Re at the Σ11 (113) symmetric tilt grain boundary about [1-10] in bcc Mo, one solute atom per 0.99 nm² by RPBE (remark: the same calculation in r2SCAN missed its lab check) → E<sub>seg</sub>,min (from a bulk Mo substitutional site, negative if bound) -0.45 eV